Calculated properties

* monoclinic Sb₂SSe₂ (C2/m): rVV10 mean nearest-neighbour distance of Sb 2.670 Å